First-principles data

According to LDA, RbCdScN2 (P-4m2) has a mean electron effective mass of 0.26 electron masses.

According to SevenNet-l3i5 (machine-learned potential), BaPbF4 (No. 166) has a volume of 19.3 Å³ per atom.

According to PBEsol, chalcopyrite CuGaSe2 (I-42d) (+2% uniaxial strain along [110]) has an energy relative to the unstrained cell of 2.148 meV/atom and a uniaxial stress, positive in tension of 1.634 GPa.

At the PBEsol level, Ga3ScO6 (No. 8) (-1.2% biaxial strain in the (001) plane) shows a longest distance from Ga to its first shell of neighbours of 2.084 Å and a strain normal to the (001) plane of 0.824 %.